Simulation summary

Sn2Se3 in #166 by LDA => density of states within about 0.2 eV of the Fermi level 0.352 states/eV per atom, shear modulus (Hill average) 15.74 GPa, Young's modulus (Hill average) 42.57 GPa, elastic constant C11 89.65 GPa, elastic constant C12 37.64 GPa, elastic constant C13 36.02 GPa
CrN2 in #194 by r2SCAN0 => volume 7.5 Å³/atom
Cs2RbTlF4 in #10 by vdW-DF2 => electron effective mass 0.63 m_e
LaGa6Si in #123, cell parameters taken from LaGa6Al by HSE06 => calculated band gap 0.00 eV
Fr2AgSbBr2Cl4 in #139 by r2SCAN (remark: without LO-TO splitting) => highest zone-center phonon 241 cm-1
AgHg2BSe4 in #82 by optPBE-vdW => formation energy -0.08 eV/atom
Ga2AlIn4P7 in #44 by PBEsol => electron effective mass 0.09 m_e
NaIF6 in #148 by PBEsol (remark: doubtful: the cell is unstable against strain in DFT) => elastic constant C11 11.19 GPa, elastic constant C12 28.66 GPa, elastic constant C13 9.40 GPa, elastic constant C33 21.48 GPa, elastic constant C44 3.04 GPa
Ir5Pt in #65, (001) biaxial strain, ε = -1% by HSE06 => volume 14.0 Å³/atom
Ir2Cu2Pd in R-3m by LDA => lowest optical phonon at the zone centre (negative if imaginary) 58.19 cm⁻¹
Au2CrO2 in #164 by MS-PBEl => volume 13.1 Å³/atom
Sn3CuO4 in #38 by rVV10 (remark: without LO-TO splitting) => highest zone-center phonon 509 cm-1